Simulation summary

compound & symmetry & system & functional & result \\
\hline
cubic InPt7 & Fm-3m & Ag replacing In (Ag_In), 1/4 substitution & HSE12 & N(E) within ~0.4 eV of E_F 0.736 states/eV per atom \\
trigonal Mo3TiS4Se4 & P3m1 & - & rVV10 & N(E) within ~0.4 eV of E_F 0.171 states/eV per atom \\
tetragonal Pt2Si & I4/mmm & Ga replacing Pt (Ga_Pt), dopant: Ga, 12.5% & HISS & N(E) within ~0.4 eV of E_F 0.260 states/eV per atom \\
HfZr3Zn8 & P3m1 & - & MS0 & N(E) within ~0.4 eV of E_F 0.941 states/eV per atom \\
Au4Cu4Ge & I4/mmm & In substituting for Au, 1 in 12 & r2SCAN+rVV10+SOC & N(E) within ~0.4 eV of E_F 0.295 states/eV per atom \\
trigonal Cr2Mo3W3N8 & P3m1 & - & r2SCAN+rVV10 & N(E) within ~0.4 eV of E_F 0.487 states/eV per atom \\
rhombohedral ZnCuPt2 & R-3m & neutral Pt vacancy (V_Pt), 36-atom supercell & HSEsol & N(E) within ~0.4 eV of E_F 0.356 states/eV per atom \\
Ca2AuGa & P4/mmm & neutral Au-on-Ca antisite, 32-atom cell & SCAN+rVV10 & N(E) within ~0.4 eV of E_F 0.494 states/eV per atom \\
Fe3Pt2Ni5 & P4/mmm & - & WC & N(E) within ~0.4 eV of E_F 1.100 states/eV per atom; electron spin polarization in an energy window around E_F -42.65 %; max. atomic spin moment m_s 2.744 μ_B \\
Ca2Ag & Pnma & neutral Ca-on-Ag antisite, 24-atom cell & r2SCAN & N(E) within ~0.4 eV of E_F 0.821 states/eV per atom \\
tetragonal SnAg2Au9 & P4/mmm & neutral antisite Sn on the Ag sublattice (Sn_Ag), 24-atom supercell & HSEsol & N(E) within ~0.4 eV of E_F 0.275 states/eV per atom \\
Zr2TiAl3 & P63/mmc & neutral Zr-on-Ti antisite, 36-atom cell & r2SCAN & N(E) within ~0.4 eV of E_F 0.847 states/eV per atom \\
monoclinic FeCdGe2O6 & C2/c & - & TM & N(E) within ~0.4 eV of E_F 0.266 states/eV per atom; max. atomic spin moment m_s 0.008 μ_B \\
tetragonal CrScO4 & I4_1/amd & vanadium replacing Cr, 1/6 substitution & PBEsol & N(E) within ~0.4 eV of E_F 0.345 states/eV per atom; electron spin polarization in an energy window around E_F 89.15 %; net μ_spin per cell 4.962 μ_B; max. atomic spin moment m_s 0.770 μ_B \\
triclinic WNb6C2N5 & P1 & neutral N vacancy (V_N) (site 5 of 5), 28-atom supercell & PBEsol & N(E) within ~0.4 eV of E_F 0.304 states/eV per atom \\
orthorhombic IrMo5V6 & Immm & neutral vanadium vacancy (Vac_V) (8-fold site), 24-atom supercell & HSE06 & N(E) within ~0.4 eV of E_F 0.536 states/eV per atom \\
tetragonal CuPt6Sb & P4/mmm & Rh replacing Pt (Rh_Pt) (next to 4 Cu and 8 Pt), 1/24 substitution & SOGGA & N(E) within ~0.4 eV of E_F 0.770 states/eV per atom \\
trigonal Sn2CaBa3O9 & P-3m1 & neutral O vacancy (V_O) (next to 1 Ca and 1 Sn), 30-atom supercell & r2SCAN & N(E) within ~0.4 eV of E_F 0.633 states/eV per atom \\
trigonal Al3Ni2Ru & P-3m1 & - & r2SCAN+rVV10 & N(E) within ~0.4 eV of E_F 0.486 states/eV per atom \\
LuNi4Cd & F-43m & neutral Ni vacancy, 24-atom cell & LDA & N(E) within ~0.4 eV of E_F 0.925 states/eV per atom \\
rhombohedral Ir3Ca2Si & R-3m & - & TPSS & N(E) within ~0.4 eV of E_F 0.643 states/eV per atom \\
trigonal Co4Fe3Ge2 & P-3m1 & - & PBEsol & N(E) within ~0.4 eV of E_F 0.824 states/eV per atom; electron spin polarization in an energy window around E_F -46.88 %; max. atomic spin moment m_s 2.783 μ_B \\
L12 Co3Ta & Pm-3m & W replacing Ta (W_Ta), dopant: W, 25% & LDA & N(E) within ~0.4 eV of E_F 1.011 states/eV per atom \\
ScAsTe & P4/nmm & neutral Sc interstitial, 24-atom cell & HSE12s & N(E) within ~0.4 eV of E_F 0.119 states/eV per atom \\
rhombohedral Co8NbHf3 & R3m & neutral Hf vacancy (V_Hf) (next to 12 Co, 1 Hf and 3 Nb), 36-atom supercell & PBEsol & N(E) within ~0.4 eV of E_F 1.348 states/eV per atom; net μ_spin per cell 0.001 μ_B; max. atomic spin moment m_s 0.000 μ_B \\
tetragonal Y2LaMg5 & I4/mmm & - & HSE06 & N(E) within ~0.4 eV of E_F 0.589 states/eV per atom \\
orthorhombic Al2AuMg8 & Immm & - & PBEsol & N(E) within ~0.4 eV of E_F 0.347 states/eV per atom; G_VRH 17.07 GPa; VRH Young's modulus 45.78 GPa; Poisson's ratio ν_H in the Hill approximation 0.341; polycrystalline longitudinal elastic wave velocity v_l 4.643 km s⁻¹; polycrystalline shear wave velocity 2.281 km s⁻¹ \\
Hf3Ta2S5Se5 & P3m1 & I substituting for S (site 1 of 5), 1 in 15 & HSE06+D3(BJ) & N(E) within ~0.4 eV of E_F 0.250 states/eV per atom \\
MnFe3PdNi & Pm & - & HSE06 & N(E) within ~0.4 eV of E_F 0.330 states/eV per atom; electron spin polarization in an energy window around E_F -29.26 % \\
orthorhombic Ni2CaP4 & Fddd & - & r2SCAN+rVV10 & N(E) within ~0.4 eV of E_F 0.367 states/eV per atom \\
Mg13Ag2 & P-1 & In substituting for Ag, 1 in 6 & PBEsol+D3(BJ) & N(E) within ~0.4 eV of E_F 0.368 states/eV per atom \\
Ga4N3As & Cm & - & LDA & N(E) within ~0.4 eV of E_F 0.063 states/eV per atom \\